DFT results

GdRhTiO5 (Pbam, No. 55) was studied in r2SCAN+U, where its density ρ equals 6.79 g/cc and its formation energy with respect to competing phases equals -1 meV atom⁻¹.